DFT results

Task: estimate the hybrid DFT (HSE06) result for the (001) surface of Pd$_{2}$Co [I4/mmm] (5.5 Å thick film).
Answer: density of states within about 0.2 eV of the Fermi energy 0.276 states/eV per atom, spin polarization near E$_{F}$ -12.20 % and largest local magnetic moment (spin contribution) 2.472 μB